DFT results

zinc monoselenide [F4̄3m, cubic], diffusion of interstitial In, zinc-blende, q = +1
functional: HSE06
barrier to long-range migration in three dimensions: 0.35 eV

alpha-MnS [Fm-3m], Mn migration by the vacancy mechanism, charge: 2, path: the easiest
functional: r2SCAN on a learned potential's paths
diffusion barrier: 0.82 eV

diindium trioxide, diffusion of interstitial Mg, bixbyite, q = +2
functional: RPA+ on r2SCAN's orbitals
remark: this method missed its lab check
E_mig for diffusion in three dimensions: 1.13 eV

chalcopyrite cadmium germanium diphosphide, Cd vacancy (V_{Cd}) diffusion, ion charge: 2, path: the easiest
functional: HSE06 on a learned potential's paths
diffusion barrier: 0.96 eV

ZrSiO4 [I41/amd], Co migration by the interstitial mechanism, zircon-type, charge +1, unpaired electrons: 2
functional: HSE06
remark: By the program's test, r2SCAN's top is a crossing of two electronic states, and not a smooth saddle
migration barrier along [0 0 1]: 0.60 eV

GeO2 [P3121], C migration by the vacancy mechanism, α-quartz, on O's site, paired with a vacancy of O, charge -2
functional: HSE06
migration barrier along [0 0 1]: 3.01 eV
peak energy of the highest guest-atom jump: 2.69 eV

trigonal GST147, diffusion of interstitial Ge, ion charge: 2, path: the easiest
functional: HSE06 on a learned potential's paths
diffusion barrier: 0.93 eV

yttrium(III) fluoride [Pnma, orthorhombic], diffusion of interstitial Al, orthorhombic, q = +3
functional: r2SCAN
migration barrier along [0 1 0]: 2.19 eV
upper bound on the 3D migration barrier: 2.50 eV

hafnium(IV) oxide, diffusion of interstitial Ta, monoclinic, q = +5
functional: r2SCAN
remark: this method missed its lab check
migration barrier along [1 0 1]: 2.44 eV

titanium(IV) oxide [I4₁/amd, tetragonal], diffusion of interstitial Pd, anatase, q = +2
functional: r2SCAN
barrier to long-range migration in three dimensions: 1.36 eV

boron nitride, diffusion of interstitial Ti, zinc-blende, q = +2
functional: RPA+ on r2SCAN's orbitals
remark: this method missed its lab check
E_mig for diffusion in three dimensions: 0.80 eV

silicon(IV) oxide, diffusion of interstitial Na, α-quartz, q = +1
functional: HSE06
remark: this method missed its lab check
migration barrier along [0 0 1]: 0.11 eV

elemental silicon [Fd3̄m, cubic], diffusion of interstitial Zr, diamond-cubic, q = 0, unpaired electrons: 2
functional: r2SCAN
remark: At the lowest form or the saddle a carrier is only weakly bound, and spreads over much of the supercell
barrier to long-range migration in three dimensions: 2.33 eV

gallium(III) antimonide, diffusion of interstitial O, zinc-blende, q = 0
functional: RPA+ on HSE06's orbitals
E_mig for diffusion in three dimensions: 1.35 eV

HfZr3O8 [P1], O migration by the vacancy mechanism, charge: -2, path: the easiest
functional: HSE06 on a learned potential's paths
diffusion barrier: 0.59 eV

MgO, F migration by the vacancy mechanism, rock-salt, on O's site, paired with a vacancy of O, charge +1
functional: HSE06
remark: At the highest saddle the closed shell isn't the lowest electronic state; this method missed its lab check
E_mig for diffusion in three dimensions: 4.34 eV